First-principles data

DFT (PBE) run on ZnCd4MgTe6 (Cm), +1% isotropic strain within the (001) plane finished: hole mass (harmonic mean over directions) = 0.188 m_e, energy relative to the unstrained cell = 1.067 meV/atom, mean in-plane stress, positive in tension = 0.490 GPa